r2SCAN+rVV10 run on α-In2Se3-type monolayer of Al2SeTe2 (Se-Al-Te-Al-Te from the bottom), the polar form is the one with its fourfold metal below, uniform polarization reversal at fixed lattice, starting with the fourfold metal below and sixfold above, s is the path length over all atoms (remark: not checked against measurements) finished: electrostatic potential step at s = 2.9 Å (vacuum above minus below) = 0.73 V, electrostatic potential step at s = 3.31 Å (vacuum above minus below) = 1.13 V, electrostatic potential step at s = 3.61 Å (vacuum above minus below) = 1.36 V, electrostatic potential step at s = 3.9 Å (vacuum above minus below) = 1.53 V, electrostatic potential step at s = 4.24 Å (vacuum above minus below) = 1.66 V, electrostatic potential step at s = 4.54 Å (vacuum above minus below) = 1.73 V